optB88-vdW predicts that trigonal Zr2TaS6 in P-3m1 has a density of electronic states g(E) within roughly 0.2 eV on either side of the Fermi level of 0.323 states/eV per atom.

r2SCAN+D3(BJ) predicts that cubic BiLuSrBaO6 in F-43m has a computed VBM–CBM gap of 2.47 eV.

r2SCAN+rVV10 gives rhombohedral PbSn2Au3 in R32 an E_f of -0.11 eV/atom.

WC gives LiNaHgF6 in P312 a computed VBM–CBM gap of 0.00 eV.

HSE06 gives CaPt3Al2 in P6/mmm a volume per atom of 17.6 Å3/atom.

vdW-DF-C09 predicts that tetragonal In2Hf in P4/mmm has a density of electronic states g(E) within roughly 0.2 eV on either side of the Fermi level of 0.690 states/eV per atom, an average Fermi velocity of 5.405 10⁵ m/s, a polarization-averaged intraband plasma energy of 5.379 eV, a free-carrier plasma energy in the ab plane of 5.909 eV, an ωp ∥ c of 4.119 eV and a direction-averaged ρλ of 10.99 10⁻¹⁶ Ω m².

MACE-MPA-0 (machine-learned potential) gives tetragonal PbGe7 in P-4m2 an E_f of 0.09 eV/atom.

LAK predicts that Cr2SiMoC4 in P3m1 (on the lattice of Ti2SiMoC4) has a density of electronic states g(E) within roughly 0.2 eV on either side of the Fermi level of 0.298 states/eV per atom, a spin polarization near the Fermi level of 8.79 % and a maximum local spin moment of 2.617 μ_B.

r2SCAN gives chalcopyrite silver aluminum selenide in I-42d a lowest zone-centre optic mode frequency (negative when imaginary) of 27.74 cm-1, an average ε∞ of 6.099, an orientation-averaged phonon thermal conductivity at 300 K of 0.931 W/m·K, a κL (⊥ c, 300 K) of 0.998 W/m·K, a lattice thermal conductivity κL along c at 300 K of 0.798 W/m·K and an average lattice thermal conductivity of the isotopically pure crystal at 300 K of 0.935 W/m·K.

r2SCAN predicts that trigonal SnHfScN in P-3m1 has a density of electronic states g(E) within roughly 0.2 eV on either side of the Fermi level of 0.315 states/eV per atom.

HSE06 gives monoclinic ordered Mg0.5Cd0.5Te0.5S0.5 in Pm (+1.8% shear strain between [001] and [010]) a lowest zone-centre optic mode frequency (negative when imaginary) of 28.84 cm-1.

PET-MAD-S 1.6+D3(BJ) (machine-learned potential) predicts that tetragonal ordered Mg0.5Hg0.25Zn0.25Se in I-42m (remark: without LO-TO splitting) has a top zone-centre optical mode of 294 cm-1.